DFT results

With r2SCAN, we obtain for Y4Ga2O in I4/mmm an elongation of the equilibrium shape of 1, a flatness of the equilibrium shape of 1.1, a share of the equilibrium shape on its main form of face of 21 %, a mean surface energy of the equilibrium shape of 1.08 J/m², a formation energy of a 5 nm particle of -1.125 eV per atom and a sphericity of the equilibrium shape of 0.96.
Calculations on V2ScO4 in I41/amd with r2SCAN (remark: with most of the surface rearranged) yield an elongation of the equilibrium shape of 1.18, a flatness of the equilibrium shape of 1, a share of the equilibrium shape on its main form of face of 50 %, a mean surface energy of the equilibrium shape of 1.48 J/m², a formation energy of a 5 nm particle of -2.812 eV per atom and a sphericity of the equilibrium shape of 0.91.
Calculations on Li2CdSn2 in I41/amd with r2SCAN+rVV10 yield an elongation of the equilibrium shape of 1.23, a flatness of the equilibrium shape of 1, a share of the equilibrium shape on its main form of face of 38 %, a mean surface energy of the equilibrium shape of 0.66 J/m², a formation energy of a 5 nm particle of -0.177 eV per atom and a sphericity of the equilibrium shape of 0.95.
Calculations on Sr3Al2O6 in I4/mmm with r2SCAN+rVV10 yield an elongation of the equilibrium shape of 1, a flatness of the equilibrium shape of 1.239, a share of the equilibrium shape on its main form of face of 37 %, a mean surface energy of the equilibrium shape of 1.10 J/m², a formation energy of a 5 nm particle of -3.118 eV per atom and a sphericity of the equilibrium shape of 0.89.
With r2SCAN, we obtain for V2Ba3O7 in I4/mmm (remark: with most of the surface rearranged) an elongation of the equilibrium shape of 1, a flatness of the equilibrium shape of 1.66, a share of the equilibrium shape on its main form of face of 46 %, a mean surface energy of the equilibrium shape of 0.55 J/m², a formation energy of a 5 nm particle of -2.892 eV per atom and a sphericity of the equilibrium shape of 0.85.
Calculations on WYN3 in C2/c with r2SCAN yield an elongation of the equilibrium shape of 1.25, a flatness of the equilibrium shape of 1.201, a share of the equilibrium shape on its main form of face of 52 %, a mean surface energy of the equilibrium shape of 1.26 J/m², a formation energy of a 5 nm particle of -1.045 eV per atom and a sphericity of the equilibrium shape of 0.88.
Calculations on Sc3Ti5N8 in R-3m with r2SCAN yield an elongation of the equilibrium shape of 1, a flatness of the equilibrium shape of 1, a share of the equilibrium shape on its main form of face of 100 %, a mean surface energy of the equilibrium shape of 1.42 J/m², a formation energy of a 5 nm particle of -1.894 eV per atom and a sphericity of the equilibrium shape of 0.81.
With r2SCAN, we obtain for Y2Sc6O in I4/mmm an elongation of the equilibrium shape of 1.01, a flatness of the equilibrium shape of 1, a share of the equilibrium shape on its main form of face of 35 %, a mean surface energy of the equilibrium shape of 1.055 J/m², a formation energy of a 5 nm particle of -0.408 eV per atom and a sphericity of the equilibrium shape of 0.96.
Calculations on Bi4ThY3 in Cmmm with r2SCAN+rVV10 yield an elongation of the equilibrium shape of 1.03, a flatness of the equilibrium shape of 1.002, a share of the equilibrium shape on its main form of face of 67 %, a mean surface energy of the equilibrium shape of 0.70 J/m², a formation energy of a 5 nm particle of -0.843 eV per atom and a sphericity of the equilibrium shape of 0.81.
With r2SCAN+rVV10, we obtain for PtLa2BaO5 in P4/mbm an elongation of the equilibrium shape of 1, a flatness of the equilibrium shape of 1.036, a mean surface energy of the equilibrium shape of 1.46 J/m² and a formation energy of a 5 nm particle of -2.780 eV per atom.
With r2SCAN+rVV10, we obtain for CuAsSe in Pnma an elongation of the equilibrium shape of 1.01, a flatness of the equilibrium shape of 1.06, a share of the equilibrium shape on its main form of face of 17 %, a mean surface energy of the equilibrium shape of 0.57 J/m², a formation energy of a 5 nm particle of -0.065 eV per atom and a sphericity of the equilibrium shape of 0.96.
Calculations on Nb3P in P42/n with r2SCAN yield an elongation of the equilibrium shape of 1.09, a flatness of the equilibrium shape of 1, a share of the equilibrium shape on its main form of face of 33 %, a mean surface energy of the equilibrium shape of 2.25 J/m², a formation energy of a 5 nm particle of -0.438 eV per atom and a sphericity of the equilibrium shape of 0.96.
With r2SCAN, we obtain for BeHfSi in P63/mmc an elongation of the equilibrium shape of 1, a flatness of the equilibrium shape of 1.05, a mean surface energy of the equilibrium shape of 2.153 J/m², a formation energy of a 5 nm particle of -0.442 eV per atom and a sphericity of the equilibrium shape of 0.93.
Calculations on ZrLa4N4 in R-3m with r2SCAN yield an elongation of the equilibrium shape of 1, a flatness of the equilibrium shape of 1.164, a share of the equilibrium shape on its main form of face of 49 %, a mean surface energy of the equilibrium shape of 0.69 J/m², a formation energy of a 5 nm particle of -1.302 eV per atom and a sphericity of the equilibrium shape of 0.87.
Calculations on RbSn3As3 in Pnma with r2SCAN+rVV10 yield an elongation of the equilibrium shape of 1.11, a flatness of the equilibrium shape of 1.66, a share of the equilibrium shape on its main form of face of 29 %, a mean surface energy of the equilibrium shape of 0.51 J/m², a formation energy of a 5 nm particle of -0.201 eV per atom and a sphericity of the equilibrium shape of 0.89.
With r2SCAN, we obtain for SnNi15Fe4 in P4/mmm an elongation of the equilibrium shape of 1, a flatness of the equilibrium shape of 1.28, a mean surface energy of the equilibrium shape of 2.09 J/m², a formation energy of a 5 nm particle of 0.071 eV per atom and a sphericity of the equilibrium shape of 0.92.
With r2SCAN+rVV10, we obtain for CdHg4TeSe4 in I-4m2 an elongation of the equilibrium shape of 1, a flatness of the equilibrium shape of 1.37, a share of the equilibrium shape on its main form of face of 42 %, a mean surface energy of the equilibrium shape of 0.30 J/m², a formation energy of a 5 nm particle of -0.232 eV per atom and a sphericity of the equilibrium shape of 0.90.
Calculations on Zr8O2N in P-3m1 with r2SCAN yield an elongation of the equilibrium shape of 1, a flatness of the equilibrium shape of 1.04, a share of the equilibrium shape on its main form of face of 40 %, a mean surface energy of the equilibrium shape of 1.55 J/m², a formation energy of a 5 nm particle of -1.158 eV per atom and a sphericity of the equilibrium shape of 0.93.
Calculations on Cr4InAgS8 in F-43m with r2SCAN yield an elongation of the equilibrium shape of 1, a flatness of the equilibrium shape of 1, a share of the equilibrium shape on its main form of face of 58 %, a mean surface energy of the equilibrium shape of 0.67 J/m², a formation energy of a 5 nm particle of -0.846 eV per atom and a sphericity of the equilibrium shape of 0.908.
Calculations on SnY2Te in P4/mmm with r2SCAN+rVV10 yield an elongation of the equilibrium shape of 1.06, a flatness of the equilibrium shape of 1, a share of the equilibrium shape on its main form of face of 68 %, a mean surface energy of the equilibrium shape of 0.745 J/m², a formation energy of a 5 nm particle of -1.077 eV per atom and a sphericity of the equilibrium shape of 0.81.
With r2SCAN, we obtain for Hf4GeC2 in Cmcm an elongation of the equilibrium shape of 1.11, a flatness of the equilibrium shape of 1.03, a share of the equilibrium shape on its main form of face of 54 %, a mean surface energy of the equilibrium shape of 1.99 J/m², a formation energy of a 5 nm particle of -0.634 eV per atom and a sphericity of the equilibrium shape of 0.89.
With r2SCAN+rVV10, we obtain for Mg2Cs3Cl7 in I4/mmm an elongation of the equilibrium shape of 1, a flatness of the equilibrium shape of 2.03, a share of the equilibrium shape on its main form of face of 52 %, a mean surface energy of the equilibrium shape of 0.23 J/m², a formation energy of a 5 nm particle of -2.277 eV per atom and a sphericity of the equilibrium shape of 0.81.
Calculations on Bi2TmO4Br in P4/mmm with r2SCAN yield an elongation of the equilibrium shape of 1, a flatness of the equilibrium shape of 1.91, a share of the equilibrium shape on its main form of face of 53 %, a mean surface energy of the equilibrium shape of 0.53 J/m², a formation energy of a 5 nm particle of -2.127 eV per atom and a sphericity of the equilibrium shape of 0.86.
Calculations on SnMg7 in P-6m2 with r2SCAN yield an elongation of the equilibrium shape of 1, a flatness of the equilibrium shape of 1.06, a share of the equilibrium shape on its main form of face of 38 %, a mean surface energy of the equilibrium shape of 0.62 J/m², a formation energy of a 5 nm particle of 0.070 eV per atom and a sphericity of the equilibrium shape of 0.92.
With r2SCAN+rVV10, we obtain for chalcopyrite MgSiAs2 an elongation of the equilibrium shape of 1, a flatness of the equilibrium shape of 1.03, a share of the equilibrium shape on its main form of face of 56 %, a mean surface energy of the equilibrium shape of 0.875 J/m², a formation energy of a 5 nm particle of -0.245 eV per atom and a sphericity of the equilibrium shape of 0.92.
With r2SCAN+rVV10, we obtain for Ga3Ba2Ge in Fmmm an elongation of the equilibrium shape of 1.02, a flatness of the equilibrium shape of 1.013, a mean surface energy of the equilibrium shape of 0.83 J/m², a formation energy of a 5 nm particle of -0.462 eV per atom and a sphericity of the equilibrium shape of 0.93.
Calculations on Ga2SiTe in I-42d with r2SCAN yield an elongation of the equilibrium shape of 1.08, a flatness of the equilibrium shape of 1, a share of the equilibrium shape on its main form of face of 32.3 %, a mean surface energy of the equilibrium shape of 0.72 J/m² and a sphericity of the equilibrium shape of 0.97.
With r2SCAN, we obtain for SnEu3O in Pm-3m an elongation of the equilibrium shape of 1, a flatness of the equilibrium shape of 1, a share of the equilibrium shape on its main form of face of 39 %, a mean surface energy of the equilibrium shape of 0.852 J/m², a formation energy of a 5 nm particle of -1.574 eV per atom and a sphericity of the equilibrium shape of 0.97.
Calculations on K3GeTe3 in C2/c with r2SCAN+rVV10 yield an elongation of the equilibrium shape of 1.11, a flatness of the equilibrium shape of 1.059, a share of the equilibrium shape on its main form of face of 34 %, a mean surface energy of the equilibrium shape of 0.31 J/m², a formation energy of a 5 nm particle of -0.857 eV per atom and a sphericity of the equilibrium shape of 0.91.
With r2SCAN, we obtain for ZrHf7O16 in I-4m2 an elongation of the equilibrium shape of 1, a flatness of the equilibrium shape of 1.145, a share of the equilibrium shape on its main form of face of 72 %, a mean surface energy of the equilibrium shape of 1.42 J/m², a formation energy of a 5 nm particle of -3.619 eV per atom and a sphericity of the equilibrium shape of 0.91.
With r2SCAN+rVV10, we obtain for Rh6Ni5 in P-1 an elongation of the equilibrium shape of 1.01, a flatness of the equilibrium shape of 1, a mean surface energy of the equilibrium shape of 2.527 J/m² and a formation energy of a 5 nm particle of 0.294 eV per atom.
With r2SCAN+rVV10, we obtain for Sn3InCa3 in C2/m an elongation of the equilibrium shape of 1.21, a flatness of the equilibrium shape of 1.104, a share of the equilibrium shape on its main form of face of 24 %, a mean surface energy of the equilibrium shape of 0.66 J/m², a formation energy of a 5 nm particle of -0.502 eV per atom and a sphericity of the equilibrium shape of 0.93.